Computed values

According to HSE06, the (10-10) face of Al3IrMg2 (space group P6_3/mmc) (4.5-Å-thick slab) has a DOS within ~0.2 eV of EF of 0.433 states/eV per atom.
At the MACE-MPA-0 (machine-learned potential) level, ZnCo2ScGe2 (space group P-3m1) shows a single-crystal elastic constant C44 of 54.10 GPa, a Poisson's ratio (Voigt–Reuss–Hill average) of 0.294, a longitudinal sound velocity vl (polycrystalline) of 5.121 km/s, a transverse acoustic velocity vT in polycrystalline form of 2.765 km/s and a Debye temperature from elastic wave velocities of 374.7 K.
According to r2SCAN, the (110) face of In5Ti4Sc (space group P4/mmm) (8.5-Å-thick slab) has a WF of 4.00 eV.
According to LDA, a P dopant on an O site (site 2 of 4) in CaTe3O8 (space group C2/c) (1-in-16 replacement) (remark: doubtful) has a calculated maximum bandgap in the neighbourhood of the Fermi energy of 0.327 eV.
According to MACE-MPA-0+D3(BJ) (machine-learned potential), a C dopant on a N site (site 2 of 4) in ordered In0.75Ga0.25N (space group P3m1) (1-in-16 replacement) has a substitution energy E_sub of 2.03 eV.
At the r²SCAN-L level, Ir2SrO6 (space group P-31m) shows a net spin moment of 0.23 Bohr magnetons per atom.
At the r2SCAN level, RhLiNa2H6 (space group P-3m1) shows a lattice parameter along the a axis of 5.186 angstrom and a c-axis length of 4.956 angstrom.
At the r2SCAN level, InAgMgSeS2 (space group Cm) shows a Voigt–Reuss–Hill shear modulus of 15.72 GPa, an isotropic Young's modulus in the Voigt–Reuss–Hill (VRH) scheme of 43.10 GPa, a mixing enthalpy with respect to Cm MgAgInSe3 and Cm MgAgInS3 of 11.4 meV/atom, a Poisson's ratio (Voigt–Reuss–Hill average) of 0.370, a longitudinal sound velocity vl (polycrystalline) of 4.212 km/s and a transverse acoustic velocity vT in polycrystalline form of 1.910 km/s.
At the rMS-RPBEl level, a neutral Ga vacancy (next to 3 Ga, 3 Hf and 8 Pd) in Ga2Pd3Hf (space group P-3m1) (supercell size: 36 atoms) shows a DOS within ~0.4 eV of EF of 0.434 states/eV per atom.
At the r²SCAN+rVV10 level, SnGeSi4N8 (space group Pm) (remark: doubtful: it includes the strain energy of another functional's geometry) shows a mixing enthalpy with respect to Pm SnSi2N4 and Pm GeSi2N4 of 13.73 meV/atom.
At the r2SCAN level, a Ga dopant on a Cu site in Ir4Cu3CaO12 (space group Im-3) (1-in-6 replacement) shows a DOS within ~0.4 eV of EF of 0.528 states/eV per atom.
According to r2SCAN, a sheet of CoBr2 (space group P-3m1) (1 layer) has a maximum local spin moment of 2.607 μ_B.